Calculated properties

With HISS+SOC, we obtain for a film, in (110) orientation, of ordered CaSnAs$_{0.5}$P$_{0.5}$ (thickness of about 12 Å, with substitution of the outermost Ca by Sr) a density of states within about 0.2 eV of the Fermi energy of 0.227 states/eV per atom.
With DFT (LDA), we obtain for a Ni$_2$AuSn$_2$Sb$_2$(10$\bar{1}$1) slab (R$\bar{3}$m, No. 166) (11.0 Å thick) a density of states within about 0.2 eV of the Fermi energy of 0.545 states/eV per atom.
Calculations on a film, in (100) orientation, of Pd$_5$Au$_7$ (film thickness ca. 13 Å, Miller–Bravais indices {10-12} in the underlying hexagonal lattice) with DFT-HSE06 yield a density of states within about 0.2 eV of the Fermi energy of 0.300 states/eV per atom.
With DFT-r2SCAN, we obtain for a Pt$_4$PdCu$_4$(100) slab (I4/mmm, No. 139) (8.0 Å thick) a density of states within about 0.2 eV of the Fermi energy of 0.815 states/eV per atom.